## SrCp2 adsorbed on bare Cu(111), coverage 1.14 per nm², intact
vdW-DF2 results
shortest bond from adsorbate Sr to surface Cu: 3.32 Å